Compound & Symmetry & Method & Result \\
\hline
monoclinic ordered MgSbS$_2$Br$_{0.5}$Cl$_{0.5}$ & Cm, no. 8 & mBEEF & volume 24.1 Å^3/atom \\
monoclinic ordered InSe$_{0.5}$S$_{0.5}$ & P2/m, no. 10 & r2SCAN+D3(BJ) & average electron effective mass 0.14 mₑ \\
orthorhombic Pb$_3$SeTe$_2$ & Immm, no. 71 & DFT-PBEsol & lowest zone-centre optic mode frequency (negative when imaginary) -29.89 cm-1 \\
orthorhombic HfTi$_2$C & Cmmm, no. 65 & DFT-PBEsol & bulk modulus K 137 GPa \\